Task: estimate the BLYP result for cubic ordered Mg₀.₅Zn₀.₅Ga₂O₄ (F4̄3m).
Answer: calculated smallest direct gap 3.116 eV
Measurements on Mg0.5Zn0.5Ga2O4 (alloy, spinel, Fd-3m) find an optical gap of 4.75 eV (single crystal, 298 K, direct, from α² extrapolation, optical absorption).

Q: What does HSE06@PBE give for GeSi3 (C2/m) (+0.75% uniaxial strain along [100])?
A: The calculated smallest direct gap is 1.408 eV.

Q: What does rSCAN give for orthorhombic ordered Ti₀.₅Hf₀.₅O₂ (Cmmm)?
A: The calculated smallest direct gap is 2.642 eV.

Q: What does PW91 give for GeSiO4 (F-43m)?
A: The calculated smallest direct gap is 3.999 eV.